Simulation summary

BaCaTi₂O₆ (P4/mmm), biaxially strained by +1.5% in the (001) plane by PBEsol -> electron band mass 0.56 m0
Cd₃F₂Br₂Cl₂ (Fmmm), uniaxially strained by -1% along [001] by PBE -> electron band mass 0.30 m0
Zr₂N₂S (P6₃/mmc), uniaxially strained by -1.5% along [1-100] by r²SCAN -> electron band mass 0.42 m0
Pb2SnTiO6 (P4mm) by PBEsol -> electron band mass 0.49 m0
Mg₂SnSiO₆ (R3) by LDA -> electron band mass 0.38 m0
BaSr₂Ti₃O₉ (P-3m1) by mBJ -> electron band mass 0.80 m0
Rb₂CaH₄ (I4/mmm), -3% biaxial strain in (110), no Poisson relaxation by PBEsol -> electron band mass 0.74 m0
Na2TaNbO6 (R-3) by r2SCAN+rVV10 (remark: doubtful) -> electron band mass 0.51 m0
Cs₂Pb₂Br₃I₃ (Pmmm) by r²SCAN -> electron band mass 0.19 m0
KLaSn₂O₆ (P4/mmm) by PBE+U -> electron band mass 0.21 m0
HgBe3S2Se2 (Pmm2), +1% biaxial strain in the (010) plane by PBEsol -> electron band mass 0.25 m0
BAlN₂ (P-4m2) by r²SCAN -> electron band mass 0.42 m0
Ti₂SiGeN₄O₂ (P1), +1% biaxial strain in (001), no Poisson relaxation by PBEsol (remark: doubtful) -> electron band mass 2.85 m0
α-quartz SiO₂ (P3₂21) by PBE -> electron band mass 0.51 m0 [experiment: SiO2 (amorphous): electron mass = 0.5 m_e (film, tunnelling effective mass, thermally grown thin oxide, Fowler-Nordheim tunnelling)]
InGaPAs (P-4m2), biaxially strained by +1.5% in the (001) plane by LAK -> electron band mass 0.07 m0
IrHf2NbO8 (Cmm2), -2.4% uniaxial strain along [100] by LDA (remark: doubtful) -> electron band mass 0.65 m0
BaZnOSe (Pm), biaxially strained by +1.5% in the (001) plane by PW91 -> electron band mass 0.38 m0
Mg₆Zn₂Te₇Se (Imm2), biaxially strained by -1.5% in the (001) plane by PBEsol -> electron band mass 0.27 m0
Ga₂AlP₃ (P3m1) by GLLB-SC -> electron band mass 0.39 m0
Ga₂B₂N₃As (Pmm2), under 2 GPa by LDA -> electron band mass 0.45 m0
HfSnS₃O (Cm), uniaxially strained by +1.2% along [010] by r²SCAN -> electron band mass 0.42 m0
MoSeTe (P-6m2) by r2SCAN+D3(BJ) -> electron band mass 0.65 m0
HfTi₃O₈ (C2/m), +1.5% shear deformation between [100] and [010] by GFN1-xTB (tight binding) (remark: doubtful) -> electron band mass 1.31 m0
HfSnSi₂O₈ (P3) by PBE -> electron band mass 1.02 m0
GeSi₂O₆ (C222), biaxially strained by +1.5% in the (001) plane by PBE -> electron band mass 0.54 m0
TaNbO₅ (P2₁/m) by PBEsol -> electron band mass 0.59 m0
Sc₃In₂AlN₆ (C2/m), biaxially strained by +3% in the (001) plane by PBE (remark: doubtful) -> electron band mass 0.65 m0
Y₂Cl₃ (C2/m) by PBE (remark: doubtful) -> electron band mass 1.50 m0
rock-salt MgSe (Fm-3m) by GLLB-SC -> electron band mass 0.33 m0
InGaO₃ (R32), +2.4% biaxial strain in (0001), no Poisson relaxation by PBE -> electron band mass 0.14 m0
CaPbTe₂ (P4/mmm), biaxially strained by +1.6% in the (001) plane by LDA -> electron band mass 0.12 m0
Zn₄TeSSe₂ (P3m1) by r²SCAN -> electron band mass 0.15 m0